## orthorhombic NiSi in Pnma, No. 62, Br at an interstitial site (Br$_\text{i}$), Br_Si plus the kicked-out Si atom, p_HBr = p_H$_{2}$ = 1 bar, competing compounds not considered
RPBE on rescaled r2SCAN geometries results
remark: not checked against measurements; the small cell strains the interstitial, raising its energy
log10 of the bromine solubility (atoms per host atom) at 100 °C: -83.2
log10 of the bromine solubility (atoms per host atom) at 400 °C: -48.5
log10 of the bromine solubility (atoms per host atom) at 800 °C: -32.3

## rhombohedral LaAlO$_{3}$ in R$\bar{3}$c, No. 167, Rh atom occupying an Al lattice site (Rh$_\text{Al}$)
HSE06 results
remark: less sure for a partly filled d or f shell; r2SCAN misplaces the host's 4f levels; the host's gap may be too narrow
ε(−/2−) − E$_{v}$: 5.00 eV
E$_{c}$ − ε(−/2−): 0.48 eV